Compound & Symmetry & Method & Formation energy from the elements [eV per atom] \\
\hline
cubic Cd$_4$B$_6$O$_{12}$Te & #217 & r²SCAN & -2.05 \\